InGaZnO4 (R3m) with Sb on 11.1% of the Zn sites (1.4×10²¹ cm⁻³), crystal with Ga and Zn in separate layers, periodic array of neutral dopants, at the undoped r2SCAN lattice, site symmetry m, no spin-orbit coupling | LAK on r²SCAN geometries (remark: not checked against measurements; another form is close in energy, and other methods may prefer it) | theoretical mean energy of the Sb s level in the gap (above the valence band edge): 1.43 eV | theoretical bottom of the Sb s level in the gap (above the valence band edge): 1.06 eV | theoretical top of the Sb s level in the gap (above the valence band edge): 1.51 eV | filling of the Sb s level in the gap: 100 % | share on Sb of the Sb s level in the gap: 30 %